PdAu₂In (No. 119), (100) face, thickness t = 8.2 Å by GGA-PBEsol => DOS near EF (about ±0.2 eV) 0.404 states/eV per atom